Computed values

Sc6FeSe2 (P-62m), (10-10) surface plane, slab thickness = 19.0 Å
functional: LDA
work function: 3.2 eV

La4CoBi2 (I4/mmm), (100) surface, 7.4 Å film
functional: SOGGA
work function: 2.9 eV

Sr2MgZn, film with its surfaces parallel to the (110) planes, thickness t ≈ 14 Å (ordered-cell indices), Hg substitution at the outermost Zn sites
functional: HSE06
work function: 2.8 eV

LaPt2SnP (P4/nmm), (110) surface plane, slab thickness = 6.7 Å
functional: PBEsol
work function: 4.0 eV

PtNi4 (I4/m), (110) surface plane, slab thickness = 8.0 Å
functional: PBEsol
work function: 4.5 eV

α-hafnium metal, (0001) surface plane, slab thickness = 15.0 Å
functional: r²SCAN
work function: 4.5 eV
observed: Hf (P63/mmc): work function 3.6 eV (Richardson value, thermionic emission)

ScAuSn (P63mc), (10-10) surface plane, slab thickness = 11.8 Å
functional: HSE06
work function: 4.6 eV

Pd4Au5 (Immm), (001) surface plane, slab thickness = 11.9 Å
functional: LDA
work function: 5.5 eV

Mg3WRh4 (I4/mmm), (100) surface plane, slab thickness = 4.3 Å
functional: r²SCAN
work function: 4.0 eV

PtAg5 (P4/mmm), (110) surface plane, slab thickness = 8.0 Å
functional: PBEsol
work function: 4.6 eV

VRhSb (F-43m), (110) surface, 6.4 Å film
functional: LDA
work function: 4.5 eV

CrB-type scandium monosilicide, (100) surface plane, slab thickness = 4.0 Å
functional: PBEsol
work function: 4.0 eV

Sc2TiZn3 (P4/mmm), (110) surface plane, slab thickness = 9.1 Å
functional: HSE06
work function: 3.9 eV

AuAg4, film with its surfaces parallel to the (10-11) planes, approx. thickness: 10 Å, orientation: {733} (parent cubic basis)
functional: OFR2
work function: 4.3 eV

güggenite (MgCu2O3), (010) surface plane, slab thickness = 14.0 Å
functional: LDA+U
work function: 6.0 eV

AuAg8 (I4/mmm), (100) surface, 4.3 Å film
functional: vdW-DF
remark: doubtful
work function: 4.0 eV